[transition-state theory on r2SCAN+rVV10] amorphous SiO2 with 4.1 OH/nm², reaction O-H* + Ru(EtCp)2 → O-Ru(EtCp)* + EtCpH (Ru(EtCp)2 = bis(ethylcyclopentadienyl)ruthenium) at a full inhibitor layer of dichlorodimethylsilane (bound by SiMe2Cl2 + H* → SiC2H6Cl* + HCl; 2.8 per nm²), less one molecule per cell,, cell footprint 1.45 nm², gas pressure set to 10 Pa (remark: not checked against measurements; one patch of a glass that a learned potential made; the slab has a lower form; with estimated vibrations): Arrhenius activation energy for reaction from the adsorbed state (250 °C) = 2.52 eV, log10 of the attempt frequency for reaction from the adsorbed state in s⁻¹ at 250 °C = 11.1, decadic logarithm of the rate coefficient in s⁻¹ for reaction out of the adsorbed state at 250 °C = -13.2, log10(k_rev/s⁻¹) at 250 °C = 6.5, Ea for desorption of the gaseous product (Arrhenius, 250 °C) = 0.77 eV, log10 A (s⁻¹) for desorption of the gaseous product at 250 °C = 17.7